{"formula": "CrRhAs", "sg": "P-62m", "case": "(10-10) slab, t_film = 11.1 Å", "xc": "AM05", "remark": "not the ground state", "average DOS within approximately ±0.2 eV of the Fermi level [states/eV per atom]": 0.829, "spin polarisation near the Fermi level [%]": 39.59, "largest local spin magnetic moment μ_spin [μB]": 3.658}
{"formula": "Au3O4", "sg": "P21/c", "case": "(001) surface, 8.1 Å film", "xc": "DFT-r2SCAN", "average DOS within approximately ±0.2 eV of the Fermi level [states/eV per atom]": 0.898}
{"formula": "TiV2NiSi2", "sg": "R-3m", "xc": "DFT-r2SCAN", "average DOS within approximately ±0.2 eV of the Fermi level [states/eV per atom]": 0.796}
{"formula": "Sr3MgIn", "sg": "Cmcm", "xc": "TM", "average DOS within approximately ±0.2 eV of the Fermi level [states/eV per atom]": 0.705}
{"formula": "NbCuAl", "sg": "I4mm", "case": "(100) slab, t_film = 4.3 Å", "xc": "DFT-r2SCAN", "average DOS within approximately ±0.2 eV of the Fermi level [states/eV per atom]": 0.511}
{"formula": "orthorhombic perovskite SrNbO3", "case": "(001) slab, t_film = 11.3 Å", "xc": "DFT (LDA)", "average DOS within approximately ±0.2 eV of the Fermi level [states/eV per atom]": 0.412}
{"formula": "ZrPt7Ge2", "sg": "I4/mmm", "xc": "DFT-PBEsol", "average DOS within approximately ±0.2 eV of the Fermi level [states/eV per atom]": 0.268, "shear modulus (VRH average) [GPa]": 75.13, "Young's modulus (Voigt–Reuss–Hill average) [GPa]": 202.2, "C11 [GPa]": 306.9, "C12 [GPa]": 192.2, "C13 [GPa]": 176.4}
{"formula": "LaPdCuSn2", "sg": "P2_1/m", "case": "(010) slab, t_film = 6.7 Å", "xc": "DFT-HSE06", "average DOS within approximately ±0.2 eV of the Fermi level [states/eV per atom]": 0.565}
{"formula": "BaSrPdAl", "sg": "R3m", "case": "(11-20) surface, 6.6 Å film", "xc": "DFT-r2SCAN", "average DOS within approximately ±0.2 eV of the Fermi level [states/eV per atom]": 0.912}
{"formula": "NbPdGa", "sg": "I4mm", "xc": "TM", "average DOS within approximately ±0.2 eV of the Fermi level [states/eV per atom]": 0.401, "mean carrier speed at the Fermi energy [10⁵ m/s]": 4.878}
{"formula": "BaIrCu", "sg": "C2/m", "case": "(100) slab, t_film = 10.6 Å", "xc": "DFT-PBEsol", "average DOS within approximately ±0.2 eV of the Fermi level [states/eV per atom]": 0.563}
{"formula": "CaMg3", "sg": "P6_3/mmc", "xc": "TM", "average DOS within approximately ±0.2 eV of the Fermi level [states/eV per atom]": 0.609}
{"formula": "RhNi3", "sg": "I4/mmm", "case": "(100) surface, 3.5 Å film", "xc": "DFT-HSE06", "remark": "doubtful: the cells may be in different spin or electronic states, so their differences needn't come from the stated change", "average DOS within approximately ±0.2 eV of the Fermi level [states/eV per atom]": 0.392, "spin polarisation near the Fermi level [%]": -33.47, "largest local spin magnetic moment μ_spin [μB]": 1.208}
{"formula": "PtAl2", "case": "(311) film, about 7 Å thick, with Ni for the outermost Al", "xc": "SOGGA", "average DOS within approximately ±0.2 eV of the Fermi level [states/eV per atom]": 0.439}
{"formula": "Ba5Sr2", "case": "(11-20) film, about 10 Å thick ({110} on the underlying cubic axes), with La for the outermost Ba", "xc": "DFT-PBEsol", "average DOS within approximately ±0.2 eV of the Fermi level [states/eV per atom]": 1.733}
{"formula": "LaCuRhGe2", "sg": "I-4m2", "case": "(100) slab, t_film = 8.4 Å", "xc": "N12", "average DOS within approximately ±0.2 eV of the Fermi level [states/eV per atom]": 0.659}
{"formula": "YTaN2", "sg": "Pnma", "case": "(010) slab, t_film = 6.4 Å", "xc": "DFT-HSE06", "average DOS within approximately ±0.2 eV of the Fermi level [states/eV per atom]": 0.355}
{"formula": "Co2AgCu", "sg": "R-3m", "xc": "DFT-PBEsol", "average DOS within approximately ±0.2 eV of the Fermi level [states/eV per atom]": 1.060, "mean carrier speed at the Fermi energy [10⁵ m/s]": 3.136, "spin polarisation near the Fermi level [%]": -70.62, "shear modulus (VRH average) [GPa]": 68.40, "Young's modulus (Voigt–Reuss–Hill average) [GPa]": 181.5, "C11 [GPa]": 310.6}
{"formula": "Si3CGe2", "sg": "P3m1", "case": "(11-20) surface, 5.5 Å film", "xc": "DFT-r2SCAN", "average DOS within approximately ±0.2 eV of the Fermi level [states/eV per atom]": 0.349}
{"formula": "Hf2Zr2CN", "sg": "Cmmm", "case": "(100) slab, t_film = 11.3 Å", "xc": "r2SCAN+SOC", "average DOS within approximately ±0.2 eV of the Fermi level [states/eV per atom]": 0.653}
{"formula": "Sc3AsS2", "sg": "P-3m1", "xc": "v2-sregTM", "average DOS within approximately ±0.2 eV of the Fermi level [states/eV per atom]": 0.455}
{"formula": "MgLa2NbO6", "sg": "R-3", "case": "(11-20) slab, t_film = 8.6 Å", "xc": "DFT-r2SCAN", "average DOS within approximately ±0.2 eV of the Fermi level [states/eV per atom]": 0.321}
{"formula": "Ga4N3P", "sg": "R3m", "xc": "DFT-r2SCAN", "average DOS within approximately ±0.2 eV of the Fermi level [states/eV per atom]": 0.049}
{"formula": "PdCu4", "sg": "C2/m", "case": "(010) slab, t_film = 7.3 Å", "xc": "DFT-r2SCAN", "average DOS within approximately ±0.2 eV of the Fermi level [states/eV per atom]": 0.309}